{"formula": "gallium-doped germanium with a dopant concentration of 10^20.35 cm⁻³, grown at 900 °C under a hydrogen partial pressure of 10^−3.5 bar", "xc": "VASP (PBEsol with hybrid band edges)", "remark": "in holes, at the solubility limit", "common logarithm of the doping limit per cubic centimetre": 20.67}